Relaxed structures from a DFT study of Re on Ga's site in GaAlSb2 (P-4m2)

They can include metastable forms and reference structures, such as a clean host or a free molecule. Learned potentials proposed many of the starting structures, and made any amorphous part.

A periodic cell (Al12Ga11ReSb24, charge +4), relaxed in r2SCAN+rVV10 with forces of up to 0.15 eV/Å left:
48
Lattice="-4.3383 -8.6766 -6.1288 4.3383 -8.6766 6.1288 -8.6766 4.3383 6.1288" pbc="T T T"
Al -6.507 -6.55 -3.084
Sb -6.501 -4.375 -1.556
Sb -2.195 -12.988 -1.519
Sb -6.496 -8.674 -1.498
Sb -2.177 -8.651 -1.487
Sb -2.158 -4.315 -1.497
Re -0.04 -17.294 0
Ga -4.339 -12.994 -0.004
Ga -4.342 -8.695 0.006
Ga -8.642 -4.369 -0.004
Ga -4.346 -4.352 -0.021
Sb 0.067 -15.163 1.484
Sb -0.004 -10.825 1.542
Sb -8.681 -6.529 1.527
Sb -4.327 -6.499 1.538
Sb 0.004 -6.506 1.538
Sb -8.649 -2.187 1.486
Sb -4.347 -2.184 1.523
Sb -0.032 -2.054 1.455
Sb -4.341 -10.854 1.56
Al -6.533 -10.847 3.03
Al -6.499 -6.536 3.042
Al -2.164 -10.862 3.067
Al -10.82 -6.485 3.068
Al -2.159 -6.526 3.059
Al -10.773 -2.164 3.073
Al -6.52 -2.19 3.062
Al -2.209 -2.172 3.081
Sb -6.487 -8.701 4.605
Sb -2.17 -8.693 4.592
Sb -6.505 -4.351 4.613
Sb -2.148 -4.337 4.6
Sb -6.509 -0.003 4.605
Sb -6.599 -13.05 4.675
Sb 2.165 -8.704 4.691
Ga -4.328 -8.678 6.112
Ga -8.667 -8.615 6.074
Ga -8.656 -4.346 6.12
Ga -4.323 -4.333 6.078
Ga -8.652 -0.024 6.116
Ga -4.343 -0.02 6.095
Ga -0.089 -8.662 6.191
Sb -4.341 -6.491 7.605
Sb -4.352 -2.172 7.637
Sb 0.002 -6.474 7.663
Al -2.188 -6.555 9.136
Al -6.48 -6.532 9.145
Al -6.487 -2.138 9.187

A periodic cell (Al12Ga11ReSb24, charge +4, atomic moments summing to 1.7 μB), relaxed in r2SCAN+rVV10 with forces of up to 0.11 eV/Å left:
48
Lattice="-4.3383 -8.6766 -6.1288 4.3383 -8.6766 6.1288 -8.6766 4.3383 6.1288" pbc="T T T"
Al -6.53 -6.536 -3.07
Sb -2.184 -12.975 -1.509
Sb -6.495 -8.681 -1.5
Sb -2.158 -8.677 -1.493
Sb -6.514 -4.365 -1.538
Sb -2.187 -4.357 -1.524
Re -0.002 -17.332 0.014
Ga -4.324 -8.693 -0.013
Ga -8.653 -4.354 0.006
Ga -4.35 -4.359 -0.028
Sb 0.007 -15.171 1.493
Sb -8.675 -6.528 1.517
Sb -4.33 -6.509 1.544
Sb -8.677 -2.177 1.503
Sb -4.354 -2.196 1.523
Sb -0.012 -2.15 1.473
Sb -4.328 -10.849 1.558
Sb 0.01 -10.829 1.562
Sb 0.01 -6.509 1.559
Al -6.524 -10.821 3.036
Al -10.821 -6.485 3.046
Al -6.503 -6.508 3.037
Al -6.52 -2.186 3.036
Al -2.158 -10.849 3.066
Al -2.162 -6.507 3.055
Al -10.806 -2.192 3.055
Al -2.21 -2.157 3.054
Sb -6.55 -13.019 4.623
Sb -6.484 -8.666 4.602
Sb -2.163 -8.676 4.608
Sb -6.523 -4.339 4.614
Sb -2.162 -4.316 4.612
Sb -6.506 -0.022 4.594
Sb 2.184 -8.678 4.668
Ga -4.323 -8.665 6.111
Ga -8.654 -8.608 6.077
Ga -8.658 -4.335 6.139
Ga -4.345 -4.337 6.075
Ga -0.004 -4.33 6.113
Ga -8.669 -0.055 6.075
Ga -4.344 -0.022 6.088
Ga -0.054 -8.667 6.184
Sb -4.339 -6.493 7.637
Sb -4.347 -2.17 7.646
Sb -0.011 -6.482 7.675
Al -6.475 -6.534 9.177
Al -2.195 -6.544 9.169
Al -6.482 -2.132 9.191

A periodic cell (Al12Ga11ReSb24, charge +2, atomic moments summing to 1.7 μB), relaxed in r2SCAN+rVV10 with forces of up to 0.11 eV/Å left:
48
Lattice="-4.3383 -8.6766 -6.1288 4.3383 -8.6766 6.1288 -8.6766 4.3383 6.1288" pbc="T T T"
Re -4.341 -8.664 -6.056
Al -6.534 -6.528 -3.055
Sb -2.187 -13 -1.524
Sb -6.494 -8.684 -1.519
Sb -2.18 -8.677 -1.51
Sb -6.522 -4.346 -1.541
Sb -2.207 -4.338 -1.529
Ga -4.345 -12.996 0.003
Ga -4.344 -8.678 0.017
Ga -8.659 -4.356 0.037
Ga -4.367 -4.357 0.009
Sb 0 -15.133 1.484
Sb -4.339 -10.853 1.533
Sb 0.003 -10.822 1.548
Sb -8.671 -6.533 1.519
Sb -4.332 -6.515 1.521
Sb 0.006 -6.523 1.541
Sb -8.667 -2.164 1.51
Sb -4.344 -2.183 1.515
Sb -0.011 -2.196 1.473
Al -6.524 -10.82 3.042
Al -2.175 -10.854 3.066
Al -10.823 -6.487 3.06
Al -6.497 -6.5 3.052
Al -2.17 -6.501 3.06
Al -10.813 -2.186 3.063
Al -6.508 -2.192 3.057
Al -2.203 -2.165 3.077
Sb -6.468 -8.672 4.586
Sb -2.151 -8.677 4.58
Sb -6.506 -4.348 4.599
Sb -2.154 -4.34 4.592
Sb -6.492 -0.014 4.584
Sb -6.587 -13.022 4.653
Sb 2.22 -8.671 4.672
Ga -8.653 -8.59 6.047
Ga -4.31 -8.677 6.122
Ga -8.666 -4.333 6.11
Ga -4.33 -4.33 6.103
Ga -8.675 -0.075 6.051
Ga -4.335 -0.007 6.116
Ga -0.045 -8.675 6.182
Sb -4.335 -6.495 7.621
Sb -4.336 -2.179 7.63
Sb -0.01 -6.48 7.656
Al -6.476 -6.533 9.174
Al -2.195 -6.544 9.17
Al -6.478 -2.129 9.18

A periodic cell (Al12Ga11ReSb24), relaxed in r2SCAN+rVV10 with forces of up to 0.17 eV/Å left:
48
Lattice="-4.3383 -8.6766 -6.1288 4.3383 -8.6766 6.1288 -8.6766 4.3383 6.1288" pbc="T T T"
Re -4.334 -8.689 -6.1
Al -6.522 -6.526 -3.065
Sb -2.173 -13.027 -1.539
Sb -6.508 -8.689 -1.526
Sb -2.163 -8.691 -1.533
Sb -6.513 -4.354 -1.533
Sb -2.176 -4.357 -1.546
Ga -4.33 -8.683 -0.008
Ga -8.686 -4.355 -0.006
Ga -4.34 -4.346 -0.01
Sb -0.008 -15.237 1.496
Sb -4.332 -10.853 1.514
Sb 0.005 -10.871 1.522
Sb -8.672 -6.521 1.517
Sb -4.329 -6.516 1.513
Sb 0.012 -6.531 1.521
Sb -8.671 -2.18 1.503
Sb -4.341 -2.178 1.514
Sb -0.009 -2.156 1.482
Al -10.845 -6.518 3.049
Al -10.836 -2.188 3.045
Al -6.507 -10.854 3.052
Al -2.166 -10.864 3.062
Al -6.501 -6.512 3.055
Al -2.16 -6.519 3.058
Al -6.511 -2.183 3.053
Al -2.177 -2.179 3.063
Sb -6.577 -13.025 4.633
Sb -6.502 -8.687 4.581
Sb -2.158 -8.692 4.591
Sb 2.239 -8.7 4.644
Sb -2.168 -4.351 4.593
Sb -6.508 -4.348 4.594
Sb -6.507 -0.013 4.584
Ga -8.672 -8.694 6.102
Ga -4.333 -8.687 6.112
Ga 0.007 -8.684 6.132
Ga -8.675 -4.362 6.125
Ga -4.336 -4.347 6.122
Ga 0 -4.342 6.122
Ga -8.678 -0.028 6.103
Ga -4.344 -0.007 6.118
Sb -4.339 -6.518 7.632
Sb -0.011 -6.51 7.646
Sb -4.338 -2.177 7.638
Al -6.498 -6.532 9.182
Al -2.182 -6.519 9.186
Al -6.494 -2.179 9.188

A periodic cell (Al12Ga11ReSb24, atomic moments summing to 1.5 μB), relaxed in r2SCAN+rVV10 with forces of up to 0.13 eV/Å left:
48
Lattice="-4.3383 -8.6766 -6.1288 4.3383 -8.6766 6.1288 -8.6766 4.3383 6.1288" pbc="T T T"
Al -2.181 -10.847 -3.071
Al -6.551 -6.501 -3.014
Sb -2.169 -13.031 -1.542
Sb -6.518 -8.683 -1.509
Sb -2.163 -8.682 -1.525
Sb -6.516 -4.323 -1.507
Sb -2.176 -4.343 -1.536
Ga 0.001 -13.076 0.001
Ga -4.332 -8.678 -0.006
Re -12.915 -4.342 -0.006
Ga -8.699 -4.348 -0.005
Ga -4.339 -4.343 0.007
Ga -0.005 -4.314 -0.002
Sb -4.314 -10.856 1.496
Sb 0.019 -10.872 1.52
Sb -8.694 -6.521 1.513
Sb -4.343 -6.519 1.521
Sb 0.01 -6.517 1.518
Sb -8.694 -2.174 1.508
Sb -4.348 -2.175 1.523
Sb -0.063 -2.105 1.53
Sb -0.063 -15.272 1.553
Al -6.49 -10.831 3.006
Al -2.156 -10.857 3.057
Al -6.522 -6.52 3.057
Al -2.166 -6.526 3.055
Al -10.849 -2.18 3.058
Al -6.526 -2.177 3.053
Al -2.214 -2.186 3.107
Sb -6.51 -13.032 4.52
Sb -6.513 -8.699 4.584
Sb -2.145 -8.694 4.589
Sb -2.174 -4.369 4.604
Sb -6.513 -4.348 4.588
Sb -6.521 -0.002 4.585
Sb 2.279 -8.703 4.656
Ga -4.332 -8.701 6.093
Ga 0.044 -8.705 6.105
Ga -8.671 -4.355 6.126
Ga -4.344 -4.361 6.117
Ga 0.004 -4.356 6.117
Ga -4.36 -0.01 6.122
Sb -4.336 -6.538 7.617
Sb 0.02 -6.531 7.624
Sb -4.339 -2.187 7.627
Al -2.157 -6.55 9.129
Al -6.479 -6.532 9.175
Al -6.488 -2.183 9.185

A periodic cell (Al12Ga11ReSb24, charge -2), relaxed in r2SCAN+rVV10 with forces of up to 0.19 eV/Å left:
48
Lattice="-4.3383 -8.6766 -6.1288 4.3383 -8.6766 6.1288 -8.6766 4.3383 6.1288" pbc="T T T"
Al -2.243 -10.859 -3.089
Al -6.539 -6.484 -3.06
Al -2.245 -6.51 -3.096
Sb -2.188 -13.029 -1.547
Sb -6.537 -8.676 -1.546
Sb -2.15 -8.679 -1.544
Sb -2.151 -4.359 -1.537
Sb -6.474 -4.316 -1.507
Ga -4.335 -8.666 -0.053
Ga -0.019 -8.704 0.032
Ga -8.625 -4.332 0.022
Ga -4.306 -4.331 0.015
Ga -0.042 -13.116 0.054
Ga -0.003 -4.286 0.055
Sb -0.084 -15.386 1.486
Sb 0.011 -10.886 1.539
Sb -4.326 -10.839 1.454
Sb -8.703 -6.512 1.531
Sb -4.358 -6.525 1.518
Sb 0.004 -6.518 1.533
Sb -8.71 -2.163 1.534
Sb -4.367 -2.16 1.524
Sb -0.07 -2.01 1.471
Al -6.477 -10.81 3.006
Al -2.183 -10.847 3.053
Al 2.171 -10.837 3.1
Al 2.163 -6.571 3.109
Al -6.533 -6.525 3.08
Al -2.185 -6.539 3.061
Al -6.536 -2.166 3.071
Al -2.189 -2.197 3.066
Sb -6.34 -13.009 4.461
Sb -6.551 -8.696 4.609
Sb -2.176 -8.698 4.6
Sb -2.198 -4.371 4.603
Sb -6.532 -4.342 4.608
Sb -6.524 0.006 4.604
Sb 2.382 -8.712 4.716
Re -8.42 -13.028 6.014
Ga 0.082 -8.723 6.033
Ga -4.358 -8.696 6.105
Ga -4.356 -4.358 6.139
Ga -0.012 -4.388 6.123
Ga -4.352 -0.007 6.13
Sb -0.002 -6.574 7.609
Sb -4.362 -6.538 7.647
Sb -4.356 -2.177 7.656
Al -2.162 -6.537 9.146

A periodic cell (Al12Ga11ReSb24, charge -2, atomic moments summing to 1.3 μB), relaxed in r2SCAN+rVV10 with forces of up to 0.11 eV/Å left:
48
Lattice="-4.3383 -8.6766 -6.1288 4.3383 -8.6766 6.1288 -8.6766 4.3383 6.1288" pbc="T T T"
Al -6.489 -6.487 -3.062
Al -2.177 -6.477 -3.051
Al -2.171 -10.864 -3.043
Sb -2.163 -13.049 -1.533
Sb -6.52 -8.66 -1.524
Sb -2.142 -8.668 -1.534
Sb -6.474 -4.315 -1.522
Sb -2.132 -4.308 -1.523
Ga -8.683 -8.671 0.006
Ga -4.324 -8.671 -0.021
Ga -0.001 -8.674 0.016
Ga -8.669 -4.327 -0.035
Ga -4.306 -4.312 -0.002
Ga -0.022 -13.124 0.05
Ga 0.016 -4.239 0.056
Sb 0.009 -15.344 1.536
Sb 0.006 -10.879 1.492
Sb -4.331 -10.847 1.492
Sb -8.683 -6.492 1.52
Sb -4.341 -6.502 1.511
Sb -0.006 -6.477 1.496
Sb -8.688 -2.171 1.521
Sb -4.33 -2.148 1.523
Sb 0.02 -2.021 1.543
Al -6.491 -10.874 3.049
Al -2.161 -10.843 3.048
Al 2.152 -10.832 3.056
Al -6.518 -6.523 3.064
Al -2.171 -6.513 3.057
Al 2.145 -6.536 3.056
Al -6.511 -2.154 3.055
Al -2.149 -2.166 3.073
Sb -6.528 -13.014 4.623
Sb -6.55 -8.7 4.592
Sb -2.207 -8.682 4.592
Sb 2.194 -8.684 4.617
Sb -6.515 -4.335 4.59
Sb -2.181 -4.349 4.603
Sb -6.513 0.012 4.599
Ga -4.376 -8.687 6.114
Ga 0 -8.682 6.08
Ga -4.347 -4.353 6.133
Ga 0.004 -4.367 6.122
Sb 0.009 -6.533 7.644
Sb -4.348 -2.175 7.649
Sb -4.343 -6.523 7.653
Al -2.152 -6.487 9.187
Re -4.34 -4.346 12.2

A periodic cell (Al12Ga11ReSb24, charge -4), relaxed in r2SCAN+rVV10 with forces of up to 0.12 eV/Å left:
48
Lattice="-4.3383 -8.6766 -6.1288 4.3383 -8.6766 6.1288 -8.6766 4.3383 6.1288" pbc="T T T"
Al -6.458 -6.477 -3.089
Al -2.218 -6.46 -3.056
Al -2.178 -10.899 -3.044
Sb -2.116 -8.675 -1.582
Sb -2.209 -13.09 -1.525
Sb -6.503 -8.658 -1.544
Sb -6.397 -4.295 -1.549
Sb -2.098 -4.293 -1.515
Ga -8.648 -8.679 0.016
Ga -4.289 -8.692 -0.04
Ga -0.005 -8.69 -0.004
Ga -8.594 -4.322 -0.047
Ga -4.265 -4.294 0.008
Ga -0.075 -13.187 0.077
Ga 0.035 -4.213 0.105
Sb 0.011 -15.458 1.483
Sb -4.357 -10.87 1.482
Sb 0.001 -10.898 1.465
Sb -8.681 -6.492 1.526
Sb -4.357 -6.512 1.491
Sb -0.043 -6.489 1.477
Sb -8.696 -2.181 1.55
Sb -4.318 -2.138 1.523
Sb 0.061 -1.951 1.511
Al -2.166 -10.839 3.022
Al 2.108 -6.563 3.046
Al -2.107 -2.17 3.05
Al -6.497 -10.916 3.073
Al 2.136 -10.824 3.059
Al -6.522 -6.55 3.069
Al -2.203 -6.533 3.053
Al -6.5 -2.143 3.061
Sb -6.598 -8.721 4.603
Sb -2.266 -8.696 4.58
Sb 2.206 -8.689 4.607
Sb -2.19 -4.363 4.591
Sb -6.505 -4.342 4.583
Sb -6.5 0.004 4.626
Sb -6.481 -13.035 4.669
Ga -0.009 -8.705 6.027
Ga -4.417 -8.713 6.118
Ga -4.34 -4.373 6.137
Ga -0.028 -4.422 6.151
Sb -0.001 -6.583 7.658
Sb -4.352 -6.547 7.667
Sb -4.355 -2.192 7.662
Al -2.155 -6.483 9.213
Re -4.326 -4.376 12.094

A periodic cell (Al12Ga11ReSb24, charge -3, atomic moments summing to 0.6 μB), relaxed in r2SCAN+rVV10 with forces of up to 0.13 eV/Å left:
48
Lattice="-4.3383 -8.6766 -6.1288 4.3383 -8.6766 6.1288 -8.6766 4.3383 6.1288" pbc="T T T"
Al -2.214 -10.88 -3.057
Al -6.509 -6.475 -3.066
Al -2.224 -6.479 -3.061
Sb -2.142 -8.676 -1.555
Sb -2.189 -13.067 -1.544
Sb -6.524 -8.666 -1.547
Sb -6.45 -4.301 -1.521
Sb -2.123 -4.316 -1.523
Ga -4.321 -8.676 -0.043
Ga -0.017 -8.696 0.011
Ga -8.622 -4.329 -0.009
Ga -4.288 -4.313 0.005
Ga -0.061 -13.156 0.073
Ga 0.014 -4.242 0.086
Sb -0.032 -15.403 1.525
Sb -4.345 -10.856 1.465
Sb 0.005 -10.889 1.498
Sb -8.701 -6.507 1.527
Sb -4.364 -6.515 1.505
Sb -0.024 -6.504 1.499
Sb -8.708 -2.17 1.537
Sb -4.341 -2.147 1.516
Sb -0.01 -1.989 1.519
Al -6.497 -10.86 3.031
Al -2.177 -10.841 3.035
Al 2.147 -10.816 3.079
Al 2.127 -6.581 3.073
Al -6.536 -6.544 3.073
Al -2.198 -6.537 3.055
Al -6.52 -2.155 3.057
Al -2.16 -2.188 3.066
Sb -6.398 -13.025 4.545
Sb -6.578 -8.714 4.607
Sb -2.208 -8.696 4.59
Sb -2.198 -4.372 4.601
Sb -6.526 -4.344 4.588
Sb -6.52 0.008 4.608
Sb 2.359 -8.697 4.667
Re -8.5 -13.03 6.033
Ga 0.072 -8.718 6.002
Ga -4.381 -8.703 6.102
Ga -4.358 -4.373 6.136
Ga -0.011 -4.406 6.129
Ga -4.338 -0.008 6.132
Sb 0.006 -6.584 7.621
Sb -4.362 -6.548 7.654
Sb -4.365 -2.187 7.652
Al -2.154 -6.516 9.161

A periodic cell (Al12Ga11ReSb24, charge -3, atomic moments summing to 1.8 μB), relaxed in r2SCAN+rVV10 with forces of up to 0.14 eV/Å left:
48
Lattice="-4.3383 -8.6766 -6.1288 4.3383 -8.6766 6.1288 -8.6766 4.3383 6.1288" pbc="T T T"
Al -2.191 -10.897 -3.065
Al -6.464 -6.49 -3.094
Al -2.191 -6.464 -3.061
Sb -6.513 -8.676 -1.556
Sb -2.144 -8.679 -1.579
Sb -2.157 -13.07 -1.536
Sb -6.472 -4.328 -1.532
Sb -2.117 -4.319 -1.514
Ga -8.676 -4.328 -0.055
Ga -4.314 -8.679 -0.047
Ga -0.012 -8.69 -0.013
Ga -4.301 -4.319 -0.01
Ga -0.036 -13.081 0.069
Ga 0.009 -4.311 0.084
Sb 0.029 -15.286 1.499
Sb -4.343 -10.853 1.47
Sb -0.017 -10.854 1.492
Sb -8.686 -6.501 1.51
Sb -4.347 -6.515 1.503
Sb -0.014 -6.538 1.507
Sb -8.69 -2.181 1.524
Sb -4.327 -2.153 1.515
Sb 0.02 -2.102 1.506
Al -2.181 -10.848 3.04
Al -6.485 -10.887 3.07
Al 2.129 -10.841 3.066
Al 2.14 -6.575 3.068
Al -6.524 -6.537 3.06
Al -2.181 -6.54 3.059
Al -6.505 -2.153 3.052
Al -2.132 -2.198 3.051
Sb -6.545 -13.028 4.626
Sb -6.564 -8.702 4.601
Sb -2.218 -8.7 4.601
Sb 2.26 -8.715 4.612
Sb -2.187 -4.369 4.602
Sb -6.505 -4.344 4.585
Sb -6.525 0.002 4.608
Ga 0.041 -8.696 6.038
Ga -4.386 -8.688 6.125
Ga -4.344 -4.362 6.149
Ga 0.011 -4.388 6.113
Ga -4.336 -0.009 6.122
Re -8.656 4.32 6.116
Sb 0.018 -6.558 7.627
Sb -4.351 -6.534 7.673
Sb -4.346 -2.177 7.66
Al -2.138 -6.491 9.196

A periodic cell (Al12Ga11ReSb24, charge -1, atomic moments summing to 0.6 μB), relaxed in r2SCAN+rVV10 with forces of up to 0.12 eV/Å left:
48
Lattice="-4.3383 -8.6766 -6.1288 4.3383 -8.6766 6.1288 -8.6766 4.3383 6.1288" pbc="T T T"
Al -2.198 -10.858 -3.075
Al -2.195 -6.509 -3.078
Al -6.533 -6.496 -3.037
Sb -2.168 -13.035 -1.547
Sb -6.521 -8.678 -1.522
Sb -2.154 -8.681 -1.535
Sb -6.515 -4.324 -1.508
Sb -2.165 -4.346 -1.539
Ga -0.011 -13.089 0.017
Ga -4.328 -8.675 -0.02
Ga 0 -8.696 0.008
Re -12.909 -4.348 -0.012
Ga -8.696 -4.342 -0.005
Ga -4.33 -4.332 0.001
Ga -0.005 -4.309 0.014
Sb -0.053 -15.299 1.532
Sb -4.317 -10.853 1.484
Sb 0.018 -10.88 1.518
Sb -8.693 -6.517 1.519
Sb -4.339 -6.515 1.515
Sb 0.011 -6.515 1.519
Sb -8.698 -2.172 1.514
Sb -4.346 -2.169 1.524
Sb -0.05 -2.089 1.515
Al -6.484 -10.845 3.014
Al -2.161 -10.857 3.053
Al -6.519 -6.525 3.059
Al -2.166 -6.528 3.058
Al -6.526 -2.174 3.053
Al -2.19 -2.188 3.088
Sb -6.505 -13.023 4.533
Sb -6.526 -8.702 4.586
Sb -2.151 -8.697 4.592
Sb -2.182 -4.367 4.605
Sb -6.515 -4.348 4.589
Sb -6.523 0.001 4.585
Sb 2.305 -8.704 4.671
Ga -4.342 -8.698 6.096
Ga 0.057 -8.705 6.089
Ga -4.347 -4.361 6.127
Ga 0.005 -4.367 6.115
Ga -4.357 -0.008 6.121
Sb -4.349 -6.539 7.629
Sb 0.012 -6.54 7.627
Sb -4.344 -2.181 7.635
Al -2.162 -6.529 9.144
Al -6.496 -6.512 9.196
Al -6.497 -2.208 9.2

A periodic cell (Al12Ga11ReSb24, charge -1, atomic moments summing to 2.2 μB), relaxed in r2SCAN+rVV10 with forces of up to 0.11 eV/Å left:
48
Lattice="-4.3383 -8.6766 -6.1288 4.3383 -8.6766 6.1288 -8.6766 4.3383 6.1288" pbc="T T T"
Al -6.504 -6.512 -3.052
Al -2.155 -10.867 -3.042
Sb -2.161 -13.056 -1.534
Sb -6.516 -8.683 -1.517
Sb -2.148 -8.683 -1.526
Sb -6.469 -4.335 -1.527
Sb -2.141 -4.32 -1.531
Ga -0.014 -13.131 0.042
Ga -4.326 -8.683 -0.012
Ga 0.003 -8.689 0.006
Ga -8.653 -4.346 -0.027
Ga -4.307 -4.333 -0.001
Ga 0.014 -4.255 0.032
Sb -4.328 -10.862 1.497
Sb 0.002 -10.888 1.492
Sb -8.679 -6.514 1.515
Sb -4.346 -6.516 1.513
Sb -0.014 -6.49 1.485
Sb -8.679 -2.183 1.513
Sb -4.334 -2.168 1.521
Sb 0.009 -15.343 1.558
Sb 0.017 -2.047 1.553
Al -6.496 -10.865 3.036
Al -2.159 -10.859 3.049
Al -2.173 -6.523 3.05
Al 2.143 -6.525 3.036
Al -6.519 -6.531 3.063
Al -10.83 -2.164 3.083
Al -6.511 -2.17 3.057
Al -2.166 -2.175 3.075
Sb -6.49 -13.028 4.593
Sb -6.54 -8.709 4.593
Sb -2.201 -8.692 4.584
Sb 2.146 -8.691 4.583
Sb -2.175 -4.36 4.593
Sb -6.514 -4.348 4.589
Sb -6.51 0.001 4.593
Ga -4.364 -8.697 6.109
Ga -0.02 -8.7 6.091
Ga -4.342 -4.36 6.12
Ga 0.004 -4.368 6.115
Ga -4.347 -0.014 6.132
Sb -4.337 -6.53 7.639
Sb 0.014 -6.537 7.634
Sb -4.346 -2.193 7.643
Al -6.517 -6.519 9.164
Al -2.152 -6.517 9.167
Re -4.345 -4.355 12.178

A periodic cell (Al12Ga11ReSb24, charge +1, atomic moments summing to 0.8 μB), relaxed in r2SCAN+rVV10 with forces of up to 0.14 eV/Å left:
48
Lattice="-4.3383 -8.6766 -6.1288 4.3383 -8.6766 6.1288 -8.6766 4.3383 6.1288" pbc="T T T"
Re -4.335 -8.674 -6.094
Al -6.523 -6.522 -3.06
Sb -2.175 -4.338 -1.553
Sb -2.174 -13.011 -1.537
Sb -6.492 -8.682 -1.526
Sb -2.17 -8.677 -1.521
Sb -6.503 -4.345 -1.541
Ga -4.335 -13.002 -0.005
Ga -4.335 -8.677 0.008
Ga -8.667 -4.353 0.001
Ga -4.338 -4.346 -0.013
Sb 0.002 -15.192 1.485
Sb -4.328 -10.851 1.526
Sb 0.01 -10.837 1.527
Sb -8.664 -6.521 1.511
Sb -4.324 -6.506 1.513
Sb 0.009 -6.518 1.52
Sb -8.661 -2.172 1.498
Sb -4.336 -2.177 1.507
Sb 0 -2.16 1.479
Al -6.515 -10.828 3.04
Al -6.494 -6.501 3.047
Al -10.812 -2.185 3.05
Al -6.502 -2.18 3.048
Al -2.16 -10.852 3.064
Al -10.82 -6.494 3.055
Al -2.16 -6.508 3.055
Al -2.19 -2.164 3.066
Sb -6.57 -13.018 4.641
Sb -6.488 -8.673 4.58
Sb -2.153 -8.679 4.586
Sb 2.227 -8.675 4.647
Sb -6.504 -4.341 4.586
Sb -2.152 -4.339 4.584
Sb -6.495 -0.007 4.578
Ga -4.322 -8.681 6.11
Ga -0.008 -8.677 6.145
Ga -8.662 -8.643 6.08
Ga -8.665 -4.338 6.111
Ga -4.33 -4.33 6.099
Ga -8.67 -0.03 6.078
Ga -4.334 -0.001 6.111
Sb -4.328 -6.499 7.612
Sb -0.002 -6.491 7.647
Sb -4.331 -2.173 7.623
Al -6.476 -6.524 9.163
Al -2.184 -6.529 9.168
Al -6.482 -2.144 9.169

A periodic cell (Al12Ga11ReSb24, charge +1, atomic moments summing to 2.4 μB), relaxed in r2SCAN+rVV10 with forces of up to 0.11 eV/Å left:
48
Lattice="-4.3383 -8.6766 -6.1288 4.3383 -8.6766 6.1288 -8.6766 4.3383 6.1288" pbc="T T T"
Al -6.527 -6.523 -3.089
Sb -6.435 -4.342 -1.572
Sb -2.155 -4.348 -1.559
Sb -2.194 -12.997 -1.549
Sb -6.497 -8.68 -1.539
Sb -2.174 -8.676 -1.538
Ga -8.647 -8.696 0.014
Ga -4.336 -8.678 -0.009
Ga -8.533 -4.358 0.016
Ga -4.306 -4.345 -0.016
Sb -0.007 -2.156 1.448
Sb -0.017 -15.196 1.458
Sb -4.337 -10.851 1.511
Sb 0.007 -10.827 1.538
Sb -8.647 -6.524 1.518
Sb -4.331 -6.509 1.499
Sb 0.012 -6.518 1.529
Sb -8.651 -2.174 1.505
Sb -4.353 -2.182 1.505
Al -10.833 -6.486 3.022
Al -2.174 -6.496 3.046
Al -10.831 -2.191 3.018
Al -2.187 -2.157 3.039
Al -6.496 -10.846 3.069
Al -2.175 -10.84 3.052
Al -6.486 -6.509 3.058
Al -6.502 -2.186 3.064
Sb -6.498 -8.675 4.596
Sb -2.224 -8.667 4.574
Sb -6.501 -4.348 4.598
Sb -2.166 -4.329 4.574
Sb -6.456 -0.011 4.591
Sb -6.408 -13.02 4.68
Sb 2.097 -8.671 4.717
Ga -4.353 -8.669 6.139
Ga -8.684 -8.624 6.069
Ga -8.672 -4.338 6.102
Ga -4.326 -4.339 6.112
Ga -0.014 -4.328 6.114
Ga -8.642 -0.047 6.056
Ga -0.13 -8.68 6.158
Sb -0.024 -6.49 7.641
Sb -4.33 -6.492 7.651
Sb -4.324 -2.196 7.659
Al -6.486 -6.498 9.2
Al -2.173 -6.512 9.201
Al -6.488 -2.165 9.202
Re -4.311 -4.335 12.187
